Simulation summary

Formula & Space group & System & Functional & Result \\
\hline
SrBa$_2$P$_2$O$_8$ & R$\bar{3}$m, No. 166 & - & WC & calculated widest gap near the Fermi level 5.445 eV; calculated gap between filled and empty levels 5.445 eV \\
(0001)-oriented β-tin nitride surface & P6$_3$/m, No. 176 & 5.2 Å slab & PET-OMat-S (machine-learned potential) & surface energy 1.5 J/m² \\
(010)-oriented PtTiSi$_2$ surface & Pmn2$_1$, No. 31 & 16.4 Å slab & r²SCAN & work function 4.1 eV \\
delta′-NbN & P63/mmc & neutral Nb vacancy, 36-atom cell, N-rich & MACE-MPA-0 (machine-learned potential) & formation energy -0.8 eV \\